bare RuO2(110) surface, reaction HfCl4 → HfCl3* + Cl* at a full inhibitor layer of aniline (bound by aniline → C6H6N* + H*; 1.7 per nm²), in-plane cell area 1.18 nm² by optB88-vdW//r2SCAN+rVV10 (remark: not checked against measurements; its electronic state is in doubt; r2SCAN+rVV10's magnetism here may be an artefact; the inhibitors move aside, over an unknown barrier) -> ΔE_rxn (separated reactants → adsorbed products) -3.05 eV
amorphous SiO2 with 4.1×10¹⁴ OH/cm², reaction [C6H5O]* + Ru(tmm)(CO)3 → [C6H5O]Ru(tmm)(CO)2* + CO (Ru(tmm)(CO)3 = tricarbonyl(trimethylenemethane)ruthenium) at a full inhibitor layer of phenol (bound by phenol + OH* → C6H5O* + H2O; 4.1 per nm²), less one molecule per cell,, in-plane cell area 1.45 nm² by HSE06-D3(BJ)//r2SCAN+rVV10 (remark: not checked against measurements; one patch of a glass that a learned potential made; the slab has a lower form) -> ΔE_rxn (separated reactants → adsorbed products) 1.77 eV, reaction energy including product desorption, relative to the separated reactants 1.93 eV
clean (111) surface of copper, reaction Ta(NtBu)(NMe2)3 → Ta(NtBu)(NMe2)2* + NMe2* (Ta(NtBu)(NMe2)3 = (tert-butylimido)tris(dimethylamido)tantalum) at a full inhibitor layer of butanethiol (bound by BuSH → C4H9S* + ½ H2; 6.1 per nm²), less one molecule per cell,, in-plane cell area 1.48 nm² by rev-vdW-DF2//r2SCAN+rVV10 (remark: not checked against measurements; a product has no bond to the surface, and might desorb; a surface atom is drawn up, over an unknown barrier; includes a rearrangement of the surface; the inhibitors move aside, over an unknown barrier) -> ΔE_rxn (separated reactants → adsorbed products) 1.31 eV
clean (0001) surface of ruthenium, reaction Co(iPr-amd)2 → Co(iPr-amd)* + iPr-amd* (Co(iPr-amd)2 = bis(N,N'-diisopropylacetamidinato)cobalt), in-plane cell area 1.57 nm² by rev-vdW-DF2//r2SCAN+rVV10 (remark: not checked against measurements) -> reaction energy from the separated reactants to the adsorbed products, with the surface annealed -4.11 eV
TiN(111), with a full layer of O in the places of the next N, and H on one O in three, reaction O-H* + Zr(NMe2)4 → O-Zr(NMe2)3* + HNMe2 (with further changes of bonds; Zr(NMe2)4 = tetrakis(dimethylamido)zirconium), 0.93 nm² cell by r2SCAN+rVV10 (remark: not checked against measurements; other bonds change too; the gaseous product is hardly bound there) -> ΔE_rxn (separated reactants → adsorbed products) -3.29 eV
clean (0001) surface of cobalt, reaction MoCl5 → MoCl5* (between the inhibitors) at a full inhibitor layer of ethanol (bound by EtOH → C2H5O* + ½ H2; 5.4 per nm²), in-plane cell area 1.47 nm² by optB88-vdW//r2SCAN+rVV10 (remark: not checked against measurements; the inhibitors move aside, over an unknown barrier) -> ΔE_rxn (separated reactants → adsorbed products) -1.31 eV
hydroxylated monoclinic HfO2(-111), with 2.3 terminal OH and 2.3 bridging OH per nm², reaction O-H* + Ru(tmm)(CO)3 → O-Ru(CO)3(tmm·H)* (Ru(tmm)(CO)3 = tricarbonyl(trimethylenemethane)ruthenium), 1.31 nm² cell by r2SCAN+rVV10 (remark: not checked against measurements; includes a surface proton's move; the reference surface relaxed to a lower form; the surface rearranged as it relaxed) -> ΔE_rxn (separated reactants → adsorbed products) -0.57 eV
amorphous WO3 with 4.1 OH/nm² (model of the native oxide on W), reaction [C2H5O]* + MoCl5 → Cl* + [C2H5O]MoCl4 at a full inhibitor layer of ethanol (bound by EtOH + OH* → C2H5O* + H2O; 3.4 per nm²), in-plane cell area 1.46 nm² by HSE06-D3(BJ)//r2SCAN+rVV10 (remark: not checked against measurements; one patch of a glass that a learned potential made) -> reaction energy including product desorption, relative to the separated reactants 0.23 eV
GaN(0001) fully covered by OH and H2O in a 3:1 ratio, one per top Ga site, reaction Ru(tmm)(CO)3 → Ru(tmm)(CO)2* + CO (Ru(tmm)(CO)3 = tricarbonyl(trimethylenemethane)ruthenium), in-plane cell area 1.05 nm² by rev-vdW-DF2//r2SCAN+rVV10 (remark: not checked against measurements; the polar slab has an unscreened field; the slab has a lower form) -> ΔE_rxn (separated reactants → adsorbed products) 0.97 eV, reaction energy including product desorption, relative to the separated reactants 1.10 eV, by-product desorption energy 0.13 eV
Si(100)-(2×1) with two H per dimer, one on each dimer atom, reaction Hf(OiPr)4 → HfC12H28O4(H)* (in which the surface's Si-H bond parts, with what it took from the surface in brackets; Hf(OiPr)4 = tetraisopropoxohafnium), in-plane cell area 2.36 nm² by r2SCAN+rVV10 (remark: not checked against measurements; other bonds change too) -> ΔE_rxn (separated reactants → adsorbed products) -0.44 eV
4H-SiC(0001), with one OH on each top Si atom, reaction O-H* + Mo(PhEt)2 → O-Mo(PhEt)(PhEt·H)* (Mo(PhEt)2 = bis(ethylbenzene)molybdenum), 0.98 nm² cell by rev-vdW-DF2//r2SCAN+rVV10 (remark: not checked against measurements; on the hexagonally stacked one of this polytype's two terraces; the path runs on past a lower product) -> ΔE_rxn (separated reactants → adsorbed products) 1.35 eV
amorphous MoO3 with an OH density of 4.1 nm⁻², as a model of native Mo oxide, reaction O-H* + MoCl5 → O-MoCl4* + HCl at a full inhibitor layer of pyridine (bound by pyridine → C5H4N* + H*; 2.0 per nm²), less one molecule per cell,, in-plane cell area 1.46 nm² by optB88-vdW//r2SCAN+rVV10 (remark: not checked against measurements; a structure isn't fully relaxed; its electronic state is in doubt; one patch of a glass that a learned potential made) -> ΔE_rxn (separated reactants → adsorbed products) -1.51 eV
clean (110) surface of tungsten, reaction [C4H9S]* + WCl5 → Cl* + [C4H9S]WCl4 at a full inhibitor layer of butanethiol (bound by BuSH → C4H9S* + ½ H2; 6.1 per nm²), in-plane cell area 1.48 nm² by r2SCAN+rVV10 (remark: not checked against measurements) -> ΔE_rxn (separated reactants → adsorbed products) 0.65 eV
amorphous Al2O3 with 7.2 OH per nm², reaction O-H* + RuO4 → O-RuO3(OH)*, 1.11 nm² cell by rev-vdW-DF2//r2SCAN+rVV10 (remark: not checked against measurements; one patch of a glass that a learned potential made; the slab has a lower form) -> ΔE_rxn (separated reactants → adsorbed products) -0.16 eV
bare (010) surface plane of NiSi (Pnma indexing, shortest cell edge along b), reaction RuCp2 → Ru(C5H5)* + C5H5* (RuCp2 = bis(cyclopentadienyl)ruthenium), in-plane cell area 1.13 nm² by RPBE//r2SCAN+rVV10 (remark: not checked against measurements; the path was followed in a higher electronic state; the slab has a lower form) -> reaction energy from the separated reactants to the adsorbed products, with the surface annealed -0.70 eV
bare NiAl(110) surface, reaction Hf(NMe2)4 → Hf(NMe2)3* + NMe2* (Hf(NMe2)4 = tetrakis(dimethylamido)hafnium) at a full inhibitor layer of butanethiol (bound by BuSH → C4H9S* + ½ H2; 6.5 per nm²), less one molecule per cell,, in-plane cell area 0.92 nm² by rev-vdW-DF2//r2SCAN+rVV10 (remark: not checked against measurements; a product has no bond to the surface, and might desorb; a surface atom is drawn up, over an unknown barrier; includes a rearrangement of the surface; the inhibitors move aside, over an unknown barrier; the reference layer relaxed to a lower form) -> ΔE_rxn (separated reactants → adsorbed products) 1.39 eV